Task: estimate the DFT-PBEsol result for Al4PAs3 [P-4m2].
Answer: transverse speed of sound in a polycrystal 3.475 km/s and elastic Debye temperature 409.2 K

Q: What does DFT-PBEsol give for Pt4P3N5 [R3]?
A: The transverse speed of sound in a polycrystal is 3.380 km/s and the elastic Debye temperature is 495.3 K.

Q: What does DFT-PBEsol give for CoCu5 [P4/mmm]?
A: The transverse speed of sound in a polycrystal is 2.623 km/s and the elastic Debye temperature is 392.2 K.

Task: estimate the DFT-r2SCAN result for Fe2Ni3Cu [P4/mmm].
Answer: transverse speed of sound in a polycrystal 2.974 km/s and elastic Debye temperature 444.7 K

Q: What does DFT-PBEsol give for B5N3PAs [Imm2]?
A: The transverse speed of sound in a polycrystal is 7.271 km/s and the elastic Debye temperature is 1178 K.

Q: What does PET-OMat-S (machine-learned potential) give for K2TlIn3Br6 [C2]?
A: The transverse speed of sound in a polycrystal is 1.246 km/s and the elastic Debye temperature is 123.7 K.

Q: What does DFT-PBEsol give for MgCdZnS3 [Cm]?
A: The transverse speed of sound in a polycrystal is 2.414 km/s and the elastic Debye temperature is 288.1 K.

Task: estimate the optB88-vdW result for Ba4SeSH4 [Cmmm].
Answer: transverse speed of sound in a polycrystal 1.959 km/s and elastic Debye temperature 225.3 K

Task: estimate the HISS result for TaNbP2O10 [Amm2].
Answer: transverse speed of sound in a polycrystal 3.288 km/s and elastic Debye temperature 465.1 K

Task: estimate the DFT-PBEsol result for Ga5P2As2Sb [I-4m2].
Answer: transverse speed of sound in a polycrystal 2.935 km/s and elastic Debye temperature 342.6 K

Task: estimate the DFT-PBEsol result for LaAuOS [Cmme].
Answer: transverse speed of sound in a polycrystal 2.002 km/s and elastic Debye temperature 251.1 K

Q: What does DFT-r2SCAN give for AlBN2 [Pmn21]?
A: The transverse speed of sound in a polycrystal is 7.165 km/s and the elastic Debye temperature is 1180 K.

Task: estimate the SevenNet-l3i5 (machine-learned potential) result for Sc4PdAu3Ag4 [Imm2].
Answer: transverse speed of sound in a polycrystal 1.712 km/s and elastic Debye temperature 216.6 K

Q: What does MACE-MPA-0 (machine-learned potential) give for AcLaTl2Se2S2 [P2/m]?
A: The transverse speed of sound in a polycrystal is 1.677 km/s and the elastic Debye temperature is 174.4 K.

Q: What does DFT-HSE06 give for Ba2HfOS3 [Immm]?
A: The transverse speed of sound in a polycrystal is 2.646 km/s and the elastic Debye temperature is 303.4 K.

Q: What does DFT-PBEsol give for Mg2Y2Cu2AsP3 [Cm]?
A: The transverse speed of sound in a polycrystal is 3.250 km/s and the elastic Debye temperature is 404.6 K.